DFT results

optB88-vdW//rev-vdW-DF2 gives conversion of surface-bound cyclo[C(C(CH$_{2}$)$_{2}$)CH(O)CHC(CH)CHCH] to cyclo[C(C(CH$_{2}$)$_{2}$)CH(O)CHC(C)CHCH] by O adatoms, with OH* as co-product, on Ru(0001) (remark: the same calculation in rev-vdW-DF2 missed its lab check) an activation energy relative to the separately adsorbed reactants of 1.49 eV. PBEsol on HSE06 geometries predicts that interstitial H (charge +1; 1.0 Å into the Si0.75Ge0.25 from the interface; nearest its centre are H at 0.0 Å, Si at 1.6 Å and Si at 1.6 Å) in a stack of SiO$_{2}$-capped Si$_{0.75}$Ge$_{0.25}$(001) pseudomorphically strained to silicon (remark: atoms' shifts narrowly missed their lab check; one small model of the interface; the alloy is an ordered stand-in) has a defect-induced Si 2p core-level binding energy shift (initial-state approximation, mean of 2 atoms at 1.6 Å from the defect centre) of 1.05 eV, an initial-state O 1s BE with the defect minus that without it, for one atom 2.4 Å from the defect center of 0.81 eV, an initial-state O 1s BE with the defect minus that without it, for one atom 2.5 Å from the defect center of 0.81 eV, an initial-state Si 2p BE with the defect minus that without it, for one atom 3.1 Å from the defect center of 0.36 eV, an initial-state Si 2p BE shift due to the defect for the atom with the lower of 2 distinct values 3.2 Å from its center of 0.33 eV and an initial-state ΔBE(Si 2p) due to the defect (single atom, higher ΔBE of 2 site types 3.2 Å from defect center) of 0.59 eV.